DFT results

SiH₂Cl₂/RhSi(011) (MnP-type, b < a < c setting, Si-terminated) with 12.6 Si/nm² preadsorbed, lateral cell area: 1.58 nm²
functional: rev-vdW-DF2
remark: the search may have missed a lower arrangement of the layer
length of the Cl–Si bond in the adsorbed state: 2.06 Å
length of the Si–H bond in the adsorbed state: 1.48 Å

SiHCl3 adsorbed on Ni/Si-terminated NiSi(111) precovered with 0.6 iPr-dad per nm², 1.54 nm² cell, iPr-dad: 1,4-diisopropyl-1,4-diazabutadiene
functional: rev-vdW-DF2
length of the Cl–Si bond in the adsorbed state: 2.05 Å
length of the Si–H bond in the adsorbed state: 1.48 Å